Simulation summary

transition-state theory on rev-vdW-DF2 on r²SCAN+rVV10 geometries predicts that one CH4 molecule in BPSG (Si28B6P4O75 model, Si:B:P = 14:3:2) (remark: not checked against measurements; the glass is a bond-switching model; uncertain by an order of magnitude or more; a real film may be far more permeable; in some cells counted from a lower form of the glass, or the gas only turns or shifts at the saddle) has a log10 P (P in mol m⁻¹ s⁻¹ Pa⁻¹, dilute gas, 25 °C, median of 5 cells) of -40.0, a log10 P (P in mol m⁻¹ s⁻¹ Pa⁻¹, dilute gas, 200 °C, median of 5 cells) of -30.8, a log10 P (P in mol m⁻¹ s⁻¹ Pa⁻¹, dilute gas, 400 °C, median of 5 cells) of -26.0 and a log10 P (P in mol m⁻¹ s⁻¹ Pa⁻¹, dilute gas, 900 °C, median of 5 cells) of -21.1.
transition-state theory on rev-vdW-DF2 on r²SCAN+rVV10 geometries predicts that one CH4 molecule in organosilicate glass (SiCOH) with CH3/Si = 1/3 (Si30C10O55H30 model) (remark: not checked against measurements; the glass is a bond-switching model; uncertain by an order of magnitude or more; a real film may be far more permeable; in some cells a lower path may be missing) has a log10 P (P in mol m⁻¹ s⁻¹ Pa⁻¹, dilute gas, 25 °C, median of 5 cells) of -27.0, a log10 P (P in mol m⁻¹ s⁻¹ Pa⁻¹, dilute gas, 200 °C, median of 5 cells) of -22.4 and a log10 P (P in mol m⁻¹ s⁻¹ Pa⁻¹, dilute gas, 400 °C, median of 5 cells) of -19.9.